SnTe5 (P2/m), (111) surface / DFT (r2SCAN) / electron work function 4.8 eV